First-principles data

bare monoclinic HfO2(001), F atom (in F5W; bonded to W, and to Hf of the surface; F-W 2.12 Å, F-surface Hf 2.10 Å) of reacted WF6 (split into F5OW (with O from the slab, on Hf) and F (on Hf)), coverage 0.95 per nm² by r2SCAN on r2SCAN+rVV10 geometries (remark: the surface is metastable, as it has a lower form; other products may be lower) → net Bader charge of the fluorine atom in the ground state -0.74 e, final-state partial charge on F from Bader analysis, including the charge of the core hole -0.01 e, Bader electron gain ΔN of the adsorbate in response to core ionization (overestimates the transferred charge) 0.30